Calculated properties

Crystal	Space group	System	Method	Calculated E$_{gap}$ [eV]
InAl2Sb3	Cc	(010) surface, 20.0 Å film	WC	0.63